Calculated properties

LAK + Landauer transport run on fcc Rh Σ3(111)[1-10] symmetric tilt GB (coherent twin) with Al solute, substitutional (Rh replaced), solute loading 5.33 atoms per nm² (remark: the same calculation in r2SCAN missed its lab check on pure metals' clean boundaries; may not be converged) finished: specific resistance added to the clean boundary's = 0.333 fΩ m², specific resistance = 0.400 fΩ m², mean electron reflection probability = 47.2 %, Landauer conductance per area = 1.179 ×10¹⁵ S/m²
LAK + Landauer transport run on W solute at the Σ9 (114)[1-10] STGB in bcc Mo, substitutional (Mo replaced), solute loading 1.19 atoms per nm² (remark: the same calculation in r2SCAN missed its lab check on pure metals' clean boundaries; the solute hardly binds there; the solute's site lies off the boundary plane; may not be converged) finished: specific resistance added to the clean boundary's = 0.001 fΩ m², specific resistance = 0.959 fΩ m², mean electron reflection probability = 53.2 %, Landauer conductance per area = 0.5544 ×10¹⁵ S/m²
LAK + Landauer transport run on fcc Ir Σ3(111)[1-10] symmetric tilt GB (coherent twin) with Si solute, substitutional (Ir replaced), solute loading 3.12 atoms per nm² (remark: the same calculation in r2SCAN missed its lab check on pure metals' clean boundaries; may not be converged) finished: specific resistance added to the clean boundary's = 0.319 fΩ m², specific resistance = 0.419 fΩ m², mean electron reflection probability = 43.7 %, Landauer conductance per area = 1.044 ×10¹⁵ S/m²
PBEsol + Landauer transport run on Mg at the (10-12)[1-210] symmetric tilt grain boundary in hcp Ru, substituting for Ru, 1.46 solute atoms per nm² (remark: the same calculation in r2SCAN missed its lab check on pure metals' clean boundaries; may not be converged) finished: specific resistance added to the clean boundary's = 0.047 fΩ m², specific resistance = 0.591 fΩ m², mean electron reflection probability = 50.6 %, Landauer conductance per area = 0.8565 ×10¹⁵ S/m²
PBEsol + Landauer transport run on O at the Σ7(321)[-111] symmetric tilt GB in fcc Cu, interstitial, 4.18 solute atoms/nm² (remark: the same calculation in r2SCAN missed its lab check on pure metals' clean boundaries; the solute changed the boundary's structure; may not be converged) finished: specific resistance added to the clean boundary's = 0.505 fΩ m², specific resistance = 0.660 fΩ m², mean electron reflection probability = 43.0 %, Landauer conductance per area = 0.6521 ×10¹⁵ S/m²
r²SCAN + Landauer transport run on H at the asymmetric 82° grain boundary (-1 3 -2)/(-1 0 1) in C54 TiSi2, lowest arrangement found, 4.97 solute atoms per nm², with a the shortest axis and c the longest (remark: this method missed its lab check on pure metals' clean boundaries) finished: specific resistance added to the clean boundary's = 0.1 fΩ m², specific resistance = 2.11 fΩ m², mean electron reflection probability (incident from the (-1 3 -2) grain) = 56.8 %, mean electron reflection probability (incident from the (-1 0 1) grain) = 57.8 %, Landauer conductance per area = 0.2721 ×10¹⁵ S/m²
r²SCAN + Landauer transport run on symmetric Σ7 (321)[-111] tilt grain boundary in RuAl (CsCl structure) decorated with Ru on Al sites, GB solute coverage = 1.0 atoms nm⁻² (remark: this method missed its lab check on pure metals' clean boundaries; may not be converged) finished: specific resistance added to the clean boundary's = 0.010 fΩ m², specific resistance = 1.12 fΩ m², mean electron reflection probability = 60.6 %, Landauer conductance per area = 0.5388 ×10¹⁵ S/m²
r²SCAN + Landauer transport run on B solute at the Σ9 (114)[1-10] STGB in bcc W, interstitial, 1.17 solute atoms/nm² (remark: this method missed its lab check on pure metals' clean boundaries; may not be converged) finished: specific resistance added to the clean boundary's = -0.010 fΩ m², specific resistance = 1.31 fΩ m², mean electron reflection probability = 53.3 %, Landauer conductance per area = 0.4064 ×10¹⁵ S/m²
PBEsol + Landauer transport run on Ni_Si substitutional defect at the (011) twin boundary of MnP-type NiSi, GB solute coverage = 1.51 atoms nm⁻² (remark: the same calculation in r2SCAN missed its lab check on pure metals' clean boundaries; the solute hardly binds there; the solute's site lies off the boundary plane; may not be converged) finished: specific resistance added to the clean boundary's = 0.22 fΩ m², specific resistance = 2.00 fΩ m², mean electron reflection probability = 53.3 %, Landauer conductance per area = 0.2664 ×10¹⁵ S/m²
PBEsol + Landauer transport run on interstitial C at the asymmetric 52.2° grain boundary (3 -4 0)/(2 -11 10) (Σ75) in CsCl-type NiAl, site ranked 1 of 108 from the most stable by a learned potential, 0.81 solute atoms per nm² (remark: the same calculation in r2SCAN missed its lab check on pure metals' clean boundaries; may depend on the cell's size; may not be converged) finished: specific resistance added to the clean boundary's = 0.051 fΩ m², specific resistance = 0.740 fΩ m², mean electron reflection probability (incident from the (3 -4 0) grain) = 43.1 %, mean electron reflection probability (incident from the (2 -11 10) grain) = 43.6 %, Landauer conductance per area = 0.5858 ×10¹⁵ S/m²
r²SCAN + Landauer transport run on S substituting for Co at the Σ9 (221)[1-10] symmetric tilt grain boundary in fluorite CoSi2, 0.79 solute atoms per nm² (remark: this method missed its lab check on pure metals' clean boundaries; the solute hardly binds there; the solute's site lies off the boundary plane; may not be converged) finished: specific resistance added to the clean boundary's = 0.070 fΩ m², specific resistance = 2.05 fΩ m², mean electron reflection probability = 62.5 %, Landauer conductance per area = 0.3043 ×10¹⁵ S/m²